Computed values

LiFeF4 (P21/c), element: Li | r2SCAN+U | calculated band gap with all the Li removed: 1.78 eV